{"formula": "gaseous WF4(NCO)", "case": "name: tetrafluoro(isocyanato)tungsten", "xc": "ωB97M-V//ωB97X-D3(BJ)", "remark": "not checked against measurements", "adiabatic ionisation energy [eV]": 8.51}
{"formula": "gaseous LaBr2", "case": "name: lanthanum dibromide", "xc": "r2SCAN-D4//ωB97X-D3(BJ)", "remark": "not checked against measurements", "adiabatic ionisation energy [eV]": 5.94, "vertical electron affinity EA_v [eV]": 1.19, "adiabatic electron affinity EA_ad [eV]": 1.31, "first VDE of the corresponding monoanion [eV]": 1.37}
{"formula": "gaseous AlClBr", "case": "name: bromochloroaluminium", "xc": "r2SCAN-D4//ωB97X-D3(BJ)", "adiabatic ionisation energy [eV]": 7.81}
{"formula": "gaseous AsCl2(OEt)", "case": "name: dichloro(ethoxy)arsine", "xc": "PBE0-D3(BJ)//ωB97X-D3(BJ)", "remark": "not checked against measurements; the ion is at best metastable", "adiabatic ionisation energy [eV]": 9.70}
{"formula": "gaseous ZnEt(NCMe)", "case": "name: (acetonitrile)(ethyl)zinc", "xc": "ωB97M-V//ωB97X-D3(BJ)", "remark": "not checked against measurements", "adiabatic ionisation energy [eV]": 4.70}
{"formula": "gaseous AsCl2Br", "case": "name: bromodichloroarsine", "xc": "B2GP-PLYP-D3(BJ)//ωB97X-D3(BJ)", "remark": "not checked against measurements", "adiabatic ionisation energy [eV]": 10.09, "vertical electron affinity EA_v [eV]": 0.32, "adiabatic electron affinity EA_ad [eV]": 1.88, "first VDE of the corresponding monoanion [eV]": 3.80}
{"formula": "gaseous HfCl2(NiPr2)", "case": "name: dichloro(diisopropylamido)hafnium", "xc": "ωB97M-V//ωB97X-D3(BJ)", "remark": "not checked against measurements", "adiabatic ionisation energy to the rearranged cation [eV]": 6.08}
{"formula": "gaseous CCl2BrI", "case": "name: bromodichloroiodomethane", "xc": "r2SCAN-D4//ωB97X-D3(BJ)", "remark": "the ion is at best metastable", "adiabatic ionisation energy [eV]": 9.33}
{"formula": "gaseous SnCl3(NiPr2)", "case": "name: trichloro(diisopropylamido)tin", "xc": "B2GP-PLYP-D3(BJ)//ωB97X-D3(BJ)", "remark": "not checked against measurements; the ion is at best metastable", "adiabatic ionisation energy [eV]": 7.96}
{"formula": "gaseous C4H3F4 (SMILES F[C]1CC(F)C1(F)F)", "xc": "ωB97M-V//ωB97X-D3(BJ)", "remark": "not checked against measurements", "adiabatic ionisation energy [eV]": 8.49}
{"formula": "gaseous GaHMeCl", "case": "name: chlorohydrido(methyl)gallium", "xc": "CCSD(T)//ωB97X-D3(BJ)", "remark": "not checked against measurements", "adiabatic ionisation energy [eV]": 9.87, "adiabatic electron affinity EA_ad [eV]": 0.54, "first VDE of the corresponding monoanion [eV]": 1.56}
{"formula": "gaseous NH2Cl", "case": "name: chloroamine", "xc": "ωB97M-V//ωB97X-D3(BJ)", "remark": "not checked against measurements", "adiabatic ionisation energy [eV]": 9.52, "electron affinity (adiabatic, anion in loosely held pieces) [eV]": 1.43, "VDE of the anion (dissociated into weakly bound fragments) [eV]": 4.08}
{"formula": "gaseous Al(tBu)2", "case": "name: bis(tert-butyl)aluminium", "xc": "B2GP-PLYP-D3(BJ)//ωB97X-D3(BJ)", "adiabatic ionisation energy [eV]": 5.80}
{"formula": "gaseous Co(SiH3)(CO)2", "case": "name: dicarbonyl(silyl)cobalt", "xc": "B2GP-PLYP-D3(BJ)//ωB97X-D3(BJ)", "remark": "not checked against measurements; a ground state's spin is unsure; spin-contaminated", "adiabatic ionisation energy to the rearranged cation [eV]": 7.13, "adiabatic electron affinity EA_ad [eV]": 1.32}
{"formula": "gaseous ZnEt(nPr)", "case": "name: ethyl(propyl)zinc", "xc": "r2SCAN-D4//ωB97X-D3(BJ)", "remark": "not checked against measurements", "adiabatic ionisation energy [eV]": 7.75}
{"formula": "gaseous Ru(OH)2", "case": "name: dihydroxoruthenium", "xc": "r2SCAN-D4//ωB97X-D3(BJ)", "remark": "not checked against measurements; a ground state's spin is unsure", "adiabatic ionisation energy [eV]": 8.43}